{"compound": "Sc₂Sb₂SeS₅", "space_group": "Pm", "method": "HSE06+D3", "energy of mixing from ScSbSe3 and ScSbS3 in the P21/m structure [meV/atom]": -0.029}